At the WC level, TlHgF$_3$ in Pm-3m, #221 shows an effective mass of electrons of 0.56 m0. According to PBEsol, B4P3As in I-42m (remark: doubtful) has an effective mass of electrons of 0.30 m0. According to PBEsol, BaSrTi2O6 in P4mm has an effective mass of electrons of 0.57 m0. According to HSE06+D3, monoclinic benzene (C$_6$H$_6$) has an effective mass of electrons of 1.42 m0. According to TM, K2InBiBr6 in R3 has an effective mass of electrons of 0.65 m0. According to HSE06, LiNbO3-type zinc tin trioxide (+3.6% axial strain along [1-100] at fixed cross-section) has an effective mass of electrons of 0.22 m0. At the r2SCAN level, CdAuF$_5$ in P-1, #2 ((001)-plane biaxial strain: -2.25%) (remark: doubtful) shows an effective mass of electrons of 5.55 m0. At the PBEsol level, elpasolite Cs$_2$NaYbF$_6$ shows an effective mass of electrons of 0.44 m0. According to r2SCAN, Al$_2$NbVO$_8$ in Pmma, #51 (remark: doubtful) has an effective mass of electrons of 3.91 m0. According to r²SCAN+D3(BJ), C$_{16}$H$_{11}$ClO in P1, #1 (remark: doubtful) has an effective mass of electrons of 5.80 m0. According to GLLB-SC, BaNa$_2$GeSSe$_3$ in Cm, #8 ((001)-plane biaxial strain: -1%) has an effective mass of electrons of 0.53 m0. According to r2SCAN, Na$_5$H$_4$F in R-3m, #166 ((0001)-plane biaxial strain: -0.5%) has an effective mass of electrons of 0.51 m0. At the PBEsol level, M'-LuTaO4 in P2/c shows an effective mass of electrons of 1.85 m0. At the HLE16 level, In2B2N3As in Imm2 (remark: doubtful: the gap is so narrow that the bands may be inverted) shows an effective mass of electrons of 0.16 m0. According to HSE06, rhombohedral potassium metaniobate in R3m, #160 (-4.5% biaxial (11-20) strain at constant perpendicular cell length) has an effective mass of electrons of 0.42 m0. At the PBEsol level, zircon-type scandium(III) phosphate ([100] axis strained uniaxially by +2.4%) (remark: doubtful) shows an effective mass of electrons of 4.21 m0. At the BEEF-vdW level, Li$_4$Nb$_4$SO$_7$ in Cm, #8 shows an effective mass of electrons of 2.27 m0. At the r2SCAN level, CsTlCu$_2$Br$_4$ in I222, #23 (in the unit cell of CsTlCu$_2$Cl$_4$) shows an effective mass of electrons of 3.84 m0. At the PBEsol level, brownmillerite Sr$_2$In$_2$O$_5$ in Ima2, #46 ((100)-plane biaxial strain: +0.8%) shows an effective mass of electrons of 0.29 m0. At the PBEsol level, Ga2Al3P5 in R3m shows an effective mass of electrons of 0.34 m0. At the rev-vdW-DF2 level, Bi$_2$OS$_2$ in P4/nmm, #129 ((001)-plane biaxial strain: -0.75%) shows an effective mass of electrons of 0.22 m0. At the GAM level, InSc$_3$N$_4$ in Imm2, #44 shows an effective mass of electrons of 0.70 m0. According to r²SCAN+D3(BJ), C$_2$F$_3$N in Cmc2$_1$, #36 (pressurized to 3 GPa) has an effective mass of electrons of 2.08 m0. At the GLLB-SC level, Cs$_2$TlAlCl$_6$ in Fm-3m, #225 (+1.5% biaxial (111) strain at constant perpendicular cell length) (remark: doubtful) shows an effective mass of electrons of 0.52 m0.